First-principles data

formula & symmetry & system & functional & result \\
\hline
Al3As2Sb & P3m1 & +1% biaxial strain in the (10-10) plane & r²SCAN & lattice constant c 10.24 Å; density 3.851 g/cm³; mean distance to the nearest neighbour 2.504 Å; shortest distance from Al to its first shell of neighbours 2.478 Å; longest distance from Al to its first shell of neighbours 2.679 Å; strain normal to the (10-10) plane -0.609 % \\
B2 CoAl & Pm-3m & at 12 GPa & PBE & volume 11.0 Å³/atom \\